The (001) surface of TaGeSi (space group P4/nmm) (slab: large) was studied in r2SCAN, where its adsorption energy of H by r2SCAN equals -0.46 eV, its adsorption energy of Cl by r2SCAN equals -1.10 eV and its adsorption energy of H less that of Cl by r2SCAN equals 0.65 eV.